Boltzmann equation in r²SCAN run on chalcopyrite copper gallium diselenide [I-42d] finished: off-diagonal share of the lattice thermal conductivity at 300 K from r2SCAN Boltzmann transport = 1.62 %, lattice thermal conductivity anisotropy ratio κ_max/κ_min at 300 K (BTE, r2SCAN) = 1.10, lattice thermal conductivity along the least conductive direction at 300 K (BTE, r2SCAN) = 8.05 W/(m·K), r2SCAN Boltzmann-equation mean phonon linewidth relative to frequency at 300 K = 1.68 %, average κL at 300 K (BTE, r2SCAN) = 8.31 W/(m·K)
Boltzmann equation in r²SCAN+rVV10 run on SnCaSr [Pnma] finished: off-diagonal share of the lattice thermal conductivity at 300 K from r2SCAN Boltzmann transport = 5.01 %, lattice thermal conductivity anisotropy ratio κ_max/κ_min at 300 K (BTE, r2SCAN) = 1.23, lattice thermal conductivity along the least conductive direction at 300 K (BTE, r2SCAN) = 1.97 W/(m·K), r2SCAN Boltzmann-equation mean phonon linewidth relative to frequency at 300 K = 1.27 %, isotropically averaged lattice contribution to the thermal conductivity at 300 K (vdW-corrected r2SCAN) = 2.17 W/(m·K)
Boltzmann equation in r²SCAN+rVV10 run on wurtzite-stannite CdCu2SiS4 finished: off-diagonal share of the lattice thermal conductivity at 300 K from r2SCAN Boltzmann transport = 3.44 %, κ_lat anisotropy (most conductive over least conductive direction) at T = 300 K in r2SCAN with a dispersion correction = 1.31, lowest directional κL at 300 K (r2SCAN+vdW) = 3.24 W/(m·K), mean relative phonon linewidth at 300 K (dispersion-corrected r2SCAN) = 2.7 %, average κL at 300 K (BTE, r2SCAN) = 3.90 W/(m·K)